Calculated properties

PBE gives the (11-20) facet of GeSi<sub>3</sub>C<sub>3</sub>Sn (P3m1) (film 6.8 angstroms in thickness) a WF of 4.49 eV. PBEsol gives a substitutional chlorine impurity at the boron site in MoAlB MAB phase (1 of 10 replaced) a ΔE<sub>sub</sub> of 6.19 eV. PBE gives the (010) facet of In<sub>3</sub>PAsSb (Imm2) (film 6.6 angstroms in thickness) an EA of 4.41 eV. AM05 gives a (100) film of HfO2 (about 10 Å thick) a VBM depth below vacuum of 7.66 eV.